Calculated properties

crystal; symmetry; case; functional; remark; result
Sr5CaAs4P2; No. 38; -; HSE06; -; "density 3.974 g/cm³; mean distance to the nearest neighbour 2.767 Å; lattice constant a 6.114 Å; lattice constant b 14.14 Å; lattice constant c 8.118 Å; mean distance from Ca to its 6 nearest neighbours 3.066 Å"
Ti2NbFe; Cmmm; -; HSE06; -; computed band gap 0.00 eV
SrCu3; No. 194; -; HISS; -; density of states within about 0.2 eV of the Fermi level 0.309 states/eV per atom
ScInS2; No. 194; (11-20) facet, 7.3 Å thick layer; r²SCAN; -; computed smallest direct gap 1.636 eV
Sc4Ir2PdZn; No. 166; neutral V_Zn, 32-atom supercell, elemental reference states; r²SCAN; -; defect formation energy 0.52 eV
Y3AuAl3Ge2; No. 189; (10-10) facet, 18.1 Å thick layer; BEEF-vdW; -; density of states within about 0.2 eV of the Fermi level 0.468 states/eV per atom
Sn3Se4; No. 12; (110) facet, 11.5 Å thick layer; optB86b-vdW; doubtful: it includes the strain energy of another functional's geometry; surface energy 0.42 J/m2
TiCo3Al2; No. 65; (010) facet, 18.3 Å thick layer; r²SCAN; -; computed band gap 0.00 eV
HfZr3Ir4Sb4; P-42m; -; HSE12s+SOC; -; "density of states within about 0.4 eV of the Fermi level 0.126 states/eV per atom; energy of mixing from HfIrSb and ZrIrSb in the P-42m structure -14.73 meV/atom"
SrPdNiZn; R3m; -; r²SCAN; -; "lattice constant a 4.288 Å; lattice constant c 15.60 Å; density 6.381 g/cm³; mean distance to the nearest neighbour 2.602 Å; shortest distance between two atoms 2.486 Å"
RaFAt; No. 129; O_F, 1/8 substitution; HSE06; -; "computed widest gap near the Fermi level 2.554 eV; computed gap between filled and empty levels 1.203 eV; net spin moment of the cell 1 μB; largest spin moment on one atom 0.861 μB"
Pt8PdAl2; C2/m; (100) surface, 13.3 Å film; r²SCAN; -; work function 4.93 eV
Pt3Pd3S11Cl; No. 12; middle impurity pair; HSE06+D3(BJ); doubtful: it includes the strain energy of another functional's geometry; interaction energy of the pair (negative for attraction) 0.535 eV
MgRh5Zn4; P4/mmm; (110) surface, 4.2 Å film; PET-OMAD-S (machine-learned potential); -; surface energy 1.78 J/m2
Sc5Ru4Rh; P4/mmm; Nb substituting for Sc (site 2 of 3), 1 in 20; rMS-RPBEl; doubtful: it includes the strain energy of another functional's geometry; substitution energy -0.71 eV
CrRu2Zn; No. 123; -; AM05; doubtful: it includes the strain energy of another functional's geometry; energy of formation 0.04 eV/atom